First-principles data

According to LDA, W3MoTe7Se [Pm] (remark: doubtful: it includes the strain energy of another functional's geometry) has an enthalpy of mixing ΔH_mix from the Pm end members W3MoTe8 and W3MoSe8 of 20.30 meV per atom. At the r2SCAN level, W3MoTeSe7 [Pm] (remark: doubtful: it includes the strain energy of another functional's geometry) shows an enthalpy of mixing ΔH_mix from the Pm end members W3MoTe8 and W3MoSe8 of -4.999 meV per atom.